{"formula": "orthorhombic PtPd₅", "sg": "Pmmm, orthorhombic", "xc": "PET-OMat-S (machine-learned potential)", "bulk modulus K [GPa]": 175}
{"formula": "cubic Hf₄CN₃", "sg": "Pm3̄m, cubic", "xc": "PET-OMat-S (machine-learned potential)", "bulk modulus K [GPa]": 253}
{"formula": "tetragonal SrCu₂S₂", "sg": "I4/mmm, tetragonal", "case": "on the lattice of BaCu2S2", "xc": "DFT-PBEsol", "bulk modulus K [GPa]": 59}
{"formula": "rhombohedral HgB₂TiO₆", "sg": "R3̄, rhombohedral", "xc": "MACE-MPA-0 (machine-learned potential)", "bulk modulus K [GPa]": 112}
{"formula": "Al5P4As", "sg": "I-4", "xc": "DFT-PBEsol", "bulk modulus K [GPa]": 84}
{"formula": "rhombohedral ordered Ga₀.₅Al₀.₅P", "sg": "R3m, rhombohedral", "xc": "PET-OMAD-S+D3(BJ) (machine-learned potential)", "bulk modulus K [GPa]": 86}
{"formula": "L12 ThRh₃", "xc": "SevenNet-0 (machine-learned potential)", "bulk modulus K [GPa]": 167}
{"formula": "tetragonal RhNiAl₂", "sg": "P4/mmm, tetragonal", "xc": "SevenNet-0 (machine-learned potential)", "bulk modulus K [GPa]": 178}
{"formula": "InGaSe2", "sg": "P63mc", "xc": "r2SCAN+rVV10", "bulk modulus K [GPa]": 29}
{"formula": "monoclinic Mn₂Fe₅CoB₄", "sg": "Pm, monoclinic", "xc": "PET-OMat-S (machine-learned potential)", "bulk modulus K [GPa]": 160}
{"formula": "tetragonal ordered CdS₀.₅Se₀.₅", "sg": "P4/mmm, tetragonal", "xc": "DFT-PBE", "bulk modulus K [GPa]": 66}
{"formula": "triclinic CoZnO₂", "sg": "P1, triclinic", "xc": "CHGNet 0.3.0 (machine-learned potential)", "bulk modulus K [GPa]": 97}